Crystal  Symmetry  Functional  Remark  Mixing enthalpy with respect to F-43m HgS and F-43m PbS [meV/atom]
HgPbS<sub>2</sub>  P-4m2  r2SCAN meta-GGA  doubtful: the cell and its end members may not have kept one structure  32.03
Hg<sub>3</sub>PbS<sub>4</sub>  P-43m  r2SCAN meta-GGA  doubtful: the cell and its end members may not have kept one structure  21.42